| Compound | Space group | Case | Method | Remark | Result |
|---|---|---|---|---|---|
| BaGa | P63/mmc | (11-20) surface, 14.0 Å film | HSEsol | doubtful: it includes the strain energy of another functional's geometry | surface energy 0.59 J/m² |
| TiSe2 | C2/m | In atom occupying a Ti lattice site, 1 of 12 replaced | HSE06+D3(BJ) | - | mean density of states in a window of roughly ±0.4 eV centred on EF 0.127 states/eV per atom |
| CrW7B8 | C2 | - | BEEF-vdW | - | heat of formation -0.39 eV atom⁻¹ |
| Mg6Ir2Ag | P-3m1 | (11-20)-oriented surface, film thickness 9.1 Å | MACE-MPA-0 (machine-learned potential) | - | surface energy 0.95 J/m² |